## In6P5As in C222, no. 21, neutral indium vacancy defect (VIn) (next to 4 P), 24-atom cell
DFT (PBEsol) results
remark: doubtful
theoretical widest gap near the Fermi level: 0.397 eV

## SnSi4Ge5 in Cm, no. 8, neutral tin-on-silicon antisite defect (SnSi) (site 4 of 4), 30-atom cell
HSE06@PBE results
theoretical widest gap near the Fermi level: 1.177 eV
theoretical gap between filled and empty levels: 1.177 eV

## KCaCO3F in P-6m2
r2SCAN+rVV10 results
theoretical widest gap near the Fermi level: 4.803 eV
theoretical gap between filled and empty levels: 4.803 eV

## SnS2 (tin disulfide) in I41/amd, no. 141, phosphorus replacing sulfur (PS), 1 in 16
r2SCAN meta-GGA results
remark: doubtful
theoretical widest gap near the Fermi level: 0.587 eV
observed: SnS2 (P-3m1): band gap 2.2 eV (n-type)

## cinnabar mercury telluride, indium replacing mercury (InHg), 1 in 12
DFT (PBE) results
theoretical widest gap near the Fermi level: 0.389 eV
theoretical gap between filled and empty levels: 0.000 eV
observed: undoped HgTe (phase not stated): band gap 0.0 eV (zero-gap material)

## Rb3KH2F2 in I4/mmm, no. 139, neutral hydrogen vacancy defect (VH), 32-atom cell
HSEsol results
theoretical widest gap near the Fermi level: 2.471 eV
theoretical gap between filled and empty levels: 1.180 eV
net spin moment of the cell: 1 μB
largest spin moment on one atom: 0.018 μB

## Sr2BN2Br in R-3m, no. 166, neutral strontium vacancy defect (VSr), 24-atom cell
DFT (PBEsol) results
theoretical widest gap near the Fermi level: 2.321 eV
theoretical gap between filled and empty levels: 0.361 eV

## Ge3SiO8 in C2, no. 5, bismuth replacing germanium (BiGe) (site 2 of 2), 16.7% Bi
SCAN results
theoretical widest gap near the Fermi level: 2.947 eV
theoretical gap between filled and empty levels: 0.794 eV